Simulation summary

## Pb2CoZnO4 (P4/mmm)
PBEsol results
formation energy: -0.87 eV per atom

## TaHfC₂ (R3̄m, rhombohedral)
rSCAN results
remark: doubtful: it includes the strain energy of another functional's geometry
formation energy: -1.01 eV per atom

## Sn₃ZrS₈ (Pm, monoclinic)
r2SCAN results
remark: doubtful: it includes the strain energy of another functional's geometry
formation energy: -0.79 eV per atom

## Sn3Si3C4Ge2 (P3m1)
rev-vdW-DF2 results
formation energy: 0.48 eV per atom

## RbCsH₂ (R3̄m, rhombohedral)
PBE+D3 results
formation energy: -0.18 eV per atom

## AlRuBi₂O₆ (C2/m, monoclinic)
PBEsol results
formation energy: -1.50 eV per atom

## Pb₂TlIr₂ (P3̄m1, trigonal)
PET-OMat-S (machine-learned potential) results
formation energy: 0.35 eV per atom

## CoNi3Sn4 (R3)
PET-OMat-S (machine-learned potential) results
formation energy: -0.02 eV per atom

## NiCoGe₂ (Pmc2₁, orthorhombic)
r2SCAN results
remark: doubtful: it includes the strain energy of another functional's geometry
formation energy: -0.18 eV per atom

## Cd₃SSe₂ (P3m1, trigonal)
PBEsol results
formation energy: -0.57 eV per atom

## fluorite titanium(IV) oxide
PBEsol results
formation energy: -2.86 eV per atom
observed: TiO2 (rutile, P42/mnm): formation enthalpy -218 kcal/mol (298 K)

## ZnSnO3 (C2/m)
PBE results
remark: doubtful: it includes the strain energy of another functional's geometry
formation energy: -1.37 eV per atom